Simulation summary

CoNi$_4$Cu$_3$ (space group P1, No. 1) by PBEsol+DMFT => highest long-lived on-site d-electron moment in the paramagnetic (PM) phase 1.149 μB, maximum equal-time d-shell moment 1.685 μB, mass enhancement factor 2.427